Computed values

Task: estimate the GGA-PBE result for HfZrCN (No. 156) (on the lattice of HfMoCN).
Answer: mean distance to the nearest neighbour 2.246 Å and mean distance from the Zr site to its 6 nearest neighbours 2.269 Å

Task: estimate the GGA-PBE result for HfB2 (No. 191) (on the lattice of TiB2).
Answer: mean distance to the nearest neighbour 1.961 Å and mean distance from the Hf site to its 12 nearest neighbours 2.380 Å

Q: What does PBE+D3(BJ) give for InSbSTe2 (No. 160) (on the lattice of BiSbSTe2)?
A: The mean distance to the nearest neighbour is 2.916 Å and the mean distance from the In site to its 6 nearest neighbours is 2.894 Å.

Q: What does rev-vdW-DF2 give for MoSeTe (No. 156) (+3% shear strain between [11-20] and [0001])?
A: The mean distance to the nearest neighbour is 2.608 Å, the shortest distance from Te to its first shell of neighbours is 2.716 Å and the longest distance from Te to its first shell of neighbours is 2.724 Å.

Task: estimate the GGA-PBE result for In5P4As (No. 160) (+3% biaxial strain in the (0001) plane, other dimensions held).
Answer: mean distance to the nearest neighbour 2.622 Å, shortest distance from In to its first shell of neighbours 2.608 Å and longest distance from In to its first shell of neighbours 2.702 Å

Task: estimate the GGA-PBEsol result for zinc-blende CdTe (F-43m) (+4.5% shear strain between [110] and [001]).
Answer: mean distance to the nearest neighbour 2.801 Å, shortest distance from Cd to its first shell of neighbours 2.801 Å and longest distance from Cd to its first shell of neighbours 2.824 Å

Task: estimate the GGA-PBEsol result for BaCaTi2O6 (No. 121) (on the lattice of SrCaTi2O6).
Answer: mean distance to the nearest neighbour 2.063 Å and mean distance from the Ba site to its 12 nearest neighbours 2.737 Å

Task: estimate the r²SCAN result for W2PtSi3 (No. 8) (on the lattice of W2GeSi3).
Answer: mean distance to the nearest neighbour 2.573 Å and mean distance from the Pt site to its 10 nearest neighbours 2.685 Å